At the ωB97M-V/SMD//B3LYP-D4 level, Si-O cleavage by aqueous acetic acid in a SiF3-OSi(OH)3 cluster representing SiO2 (associative pathway, 3 additional explicit waters, etchant concentration 1 mol/L) (remark: this method missed its lab check) shows an electronic energy of the post-reactive complex measured from the reactants at infinite separation of -38.0 kJ mol⁻¹.